r2SCAN predicts that the (110) surface of CoIrGe₂ [Fm3̄m, no. 225] (film thickness 4.2 Å) has an electronic DOS in a window of about ±0.2 eV centered on the Fermi energy of 0.681 states/eV per atom, a spin polarization around the Fermi energy of -26.06 % and a highest spin magnetic moment among all atomic sites of 1.688 Bohr magnetons.

r2SCAN+D3(BJ) predicts that a sheet of V2CAs2 [R-3m] (2 layers) has an electronic DOS in a window of about ±0.2 eV centered on the Fermi energy of 0.647 states/eV per atom.

HISS+SOC predicts that the (110) surface of RuIrCuAl [P4mm] (10.1 Å film) has an electronic DOS in a window of about ±0.2 eV centered on the Fermi energy of 0.379 states/eV per atom.

PBEsol gives the (110) surface of ZnCo₄Hf₅ [P4/mmm, no. 123] (film thickness 6.7 Å) an electronic DOS in a window of about ±0.2 eV centered on the Fermi energy of 0.683 states/eV per atom and a highest spin magnetic moment among all atomic sites of 0.000 Bohr magnetons.

HSE06 predicts that the (001) surface of NpSi [Cmcm, no. 63] (film thickness 13.6 Å) has an electronic DOS in a window of about ±0.2 eV centered on the Fermi energy of 0.702 states/eV per atom.

MVS predicts that the (111) surface of ZnCu₃ [Pm3̄m, no. 221] (film thickness 6.3 Å) (remark: doubtful: the k-mesh, or the interpolation on it, may be too coarse) has an electronic DOS in a window of about ±0.2 eV centered on the Fermi energy of 0.372 states/eV per atom.

HSE06 predicts that Zn₄AuPd₃ [P4/mmm, no. 123] has an electronic DOS in a window of about ±0.2 eV centered on the Fermi energy of 0.202 states/eV per atom.

r2SCAN+SOC predicts that Y3RhIn2Al3 [P-62m] (remark: doubtful) has an electronic DOS in a window of about ±0.2 eV centered on the Fermi energy of 0.359 states/eV per atom.

r2SCAN+rVV10 predicts that Mo₂Hf₂C₃ [C2/m, no. 12] has an electronic DOS in a window of about ±0.2 eV centered on the Fermi energy of 0.391 states/eV per atom.

LDA gives the (100) surface of AgSrBa₂ [Pnma, no. 62] (film thickness 8.5 Å) an electronic DOS in a window of about ±0.2 eV centered on the Fermi energy of 1.269 states/eV per atom.

PBEsol gives the (112̄0) surface of Ni₅Pd [P3̄m1, no. 164] (film thickness 7.6 Å) an electronic DOS in a window of about ±0.2 eV centered on the Fermi energy of 1.685 states/eV per atom, a spin polarization around the Fermi energy of -80.62 % and a highest spin magnetic moment among all atomic sites of 0.844 Bohr magnetons.

LDA predicts that the (101̄0) surface of ZnHf₂C [P6₃/mmc, no. 194] (film thickness 8.4 Å) has an electronic DOS in a window of about ±0.2 eV centered on the Fermi energy of 0.683 states/eV per atom.